[r2SCAN molecular dynamics] β-Si3N4(0001) slab functionalized with 6.0 NH2 and 6.0 NH per square nanometre, onto which 5.3 HCl per square nanometre were added, one impact of a neutral 25 eV Ar atom, incident along the normal, on a line that passes 1.56 Å from Cl 2.5 Å above the top and 0.60 Å from H 0.7 Å above the top, slab at 0 K, depths below the host's highest atom, negative above it (remark: one trajectory, not a mean): depth of the projectile (at 39 fs) = -2.15 Å, depth of the projectile (at 46 fs) = -1.61 Å, depth of the projectile (at 71 fs) = -0.22 Å, depth of the projectile (at 72.4 fs) = -0.16 Å, depth of the projectile (at 206.8 fs) = -0.30 Å, depth of the projectile (at 329 fs) = -3.02 Å
[RPBE] Si dangling bond backed by two Si and one O near the SiO2/Si0.75Ge0.25(001) interface, with the Si0.75Ge0.25 strained to Si, 0.7 Å into the Si0.75Ge0.25 from interface 2, total charge 0, reaction: Si• + H2O → Si-OH + H (remark: one path at one site in one model; the bonds that change differ from those named; the released atom ends up bonded, not free; only one step of a longer route, starting from an intermediate; not checked against measurements): energy of the transition state relative to the neutral dangling bond alone and H2O in the gas = 1.45 eV
[PBEsol on HSE06 geometries] m-HfO2, defect pair of La incorporated on the Hf sublattice and Zr incorporated on the Hf sublattice, charge +2, spin 3/2, about C1 symmetry, nucleus: O with 1 O at 2.10 Å and 4 Hf at 2.20 to 2.45 Å, 8.04 Å from the atom with the most spin: isotropic ¹⁷O hyperfine coupling a = -17.6 MHz, axial ¹⁷O hyperfine coupling b (A∥ = a + 2b) = -20.1 MHz, quadrupole coupling eQVzz/h of ¹⁷O = -5.57 MHz, net spin on the atom (in its Voronoi cell) = 0.384 electrons
[RPBE//rev-vdW-DF2] reaction Ti(CH3NCH2)(N(CH3)2)2(Cp)* → Ti(N(CH3)2)2(Cp)* + CH3NCH2* on Si/Ti-terminated C54-TiSi2(131) (axes a < b < c) (remark: a bond is so stretched that an adsorbate may be little more than its pieces; the barrier may be too low, as DFT didn't follow the whole path; an earlier saddle may be higher): activation barrier from the adsorbed reactant = 0.37 eV
[DD-r2SCAN] beta-Ga2O3 in C2/m, K incorporated on the Ga sublattice, on the Ga site with 6 O neighbours at a mean 2.00 Å, net spin 1 μB at charge -1 and 0 μB at charge -2 (remark: one charge is never the lowest (negative U); the host also self-traps holes; from an extrapolated curve; such barriers missed their lab check, and real ones can be far lower): classical capture barrier from the configuration-coordinate curves (hole capture at charge -2) = 0.33 eV
[LAK on r2SCAN geometries] amorphous In-Ga-Zn-O (In:Ga:Zn = 5:1:3), O atom (bonded to 2 In and 2 Zn; to 2 In and 3 Zn without the defect; 2.58 Å from the defect) at an O vacancy holding one H (charge -1; as H on metal; the missing O was bonded to 3 In and 1 Zn; nearest metals In at 2.0 Å, In at 2.0 Å, Zn at 2.3 Å, In at 2.5 Å and In at 3.7 Å) (remark: such values missed their lab check; a learned potential made the glass; it may ionize in a larger cell; metals trap two of the electrons, and in HSE06 such forms are almost never as stable as charge +1): quadrupole coupling C_Q of ¹⁷O = 1.87 MHz
[GGA-PBEsol] Zn solute at the Σ = 27 (115)[1-10] symmetrical tilt boundary in face-centred cubic Cu, 1.0 solute atoms per nm² (remark: the same calculation in r2SCAN missed its lab check; may depend on the cell's size): segregation energy from its most stable site in bulk Cu (negative if bound) (most stable site) = -0.11 eV
[GGA-PBEsol] layered hexagonal (held flat) Zn0.67Mg0.33O with Sr on 4.17% of the cation sites, stress-free, one quasi-random Zn30Mg16Sr2O48 cell (remark: not checked against measurements): energy relative to the wurtzite phase = 64.4 meV per formula unit
[r2SCAN+rVV10] clean Nb(110) surface after uptake of 26.1 F atoms/nm², 0.92 nm² cell (remark: a rebuilt layer, which a real surface needn't reach): mean Bader charge before the modification (surface Nb bonded to 3 F of the added atoms) = -0.11 e, mean Bader charge after the modification (surface Nb bonded to 3 F of the added atoms) = 0.67 e, mean length of the intact back bonds to Nb before the modification (surface Nb bonded to 3 F of the added atoms) = 2.826 Å, mean length of the intact back bonds to Nb after the modification (surface Nb bonded to 3 F of the added atoms) = 2.840 Å
[ωB97X-D3(BJ)] the reactant complex of the gas-phase protolysis Rh(C2H4)2Cp + CH3C(O)OH → Rh(CH3C(O)O)(C2H4)2 + CpH, singlet: H-C distance (bond that the reaction forms) = 2.69 Å, H-C Mayer bond order (bond that the reaction forms) = 0.00
[rev-vdW-DF2//r2SCAN+rVV10] α-cristobalite SiO2(101) with 4.9 single silanols per nm², reaction O-SiH2(NEt2)* + OH → O-SiH2(NEtCHMe)* + H2O (hydrogen abstraction by a radical; following O-H* + SiH2(NEt2)2 → O-SiH2(NEt2)* + HNEt2; the grafted Si is bonded to one O of the surface), 1.63 nm² cell (remark: not checked against measurements): reaction energy (from the separated reactants to the separated products) = -1.25 eV, reaction energy (from the separated reactants to the adsorbed products, before desorption) = -1.49 eV, desorption energy of the gaseous product = 0.24 eV
[LAK on r2SCAN geometries] heavily cadmium-doped AlP (F-43m, 1.5×10²¹ dopant atoms/cm³ on 6.25% of the aluminum sites), periodic array of neutral dopants, at the undoped r2SCAN lattice, no spin-orbit coupling (remark: not checked against measurements): Fermi level below the valence band edge = 0.152 eV, Fermi level below the conduction band edge = 2.410 eV